Simulation summary

Na5TlO4 (Pbca) | r²SCAN | energy separation between the two highest valence bands: 0.00 eV